compound  symmetry  case  functional  workfunction [eV]
Ti₂Mo₂Ru(110) surface  I4/mmm  6.5 Å film  rev-vdW-DF2  4.72